Compound & Case & Method & Remark & Energy barrier from the adsorbed state [eV] & Apparent activation barrier relative to the separated reactants [eV] & Activation energy of the reverse reaction, measured from the adsorbed products [eV] & Overall activation barrier including product desorption (maximum energy increase from any state to a subsequent one) [eV] \\
\hline
amorphous SiO2 with 4.1 F/nm² & ligand transfer F* + HI → I* + HF, which hands I to a top Si atom (originally bonded to 3 O and 1 F), 1.45 nm² cell & ωB97M-V//r2SCAN+rVV10 & r2SCAN+rVV10 missed its lab check on barriers; one patch of a glass that a learned potential made; the surface is metastable, as it has a lower form & 2.11 & 1.78 & 1.19 & 2.11 \\